At the LDA level, magnesium substituting for indium (site 1 of 2) in ZnIn2GeO6 in R3, No. 146 (1/8 substitution) (remark: doubtful) shows a total spin magnetic moment of the cell of 0.432 μ_B and a maximum local spin moment of 0.025 μ_B.
At the PBEsol level, silver substituting for indium in ZrIn6 in Fm-3m, No. 225 (1/24 substitution) shows an energy of substitution of -0.35 eV.
According to vdW-DF3-opt2, a freestanding sheet of Hf3S4Se2 in P31m, No. 157 (1 layer thick) (remark: doubtful) has a conduction band minimum below the vacuum level of 5.19 eV.
According to MACE-MPA-0 (machine-learned potential), Ta9Mo in C2/m, No. 12 has an incompressibility of 215 GPa.